Calculations on Ge at a substitutional site neighboring a Co interstitial defect in Si (silicon) (charge +1, spin 1, about C2v symmetry) with DD-PBE0 on HSE06 geometries yield a net spin on all the Co atoms of 1.60 electrons, a net spin on all the Ge atoms of 0.00 electrons and a net spin on all the Si atoms of 0.40 electrons.

With r2SCAN on HSE06 geometries, we obtain for Co on Ga's site in wurtzite GaN [P63mc] (charge 0, spin 2, about Cs symmetry) a net spin on all the Co atoms of 2.89 electrons, a net spin on all the Ga atoms of 0.10 electrons and a net spin on all the N atoms of 1.01 electrons.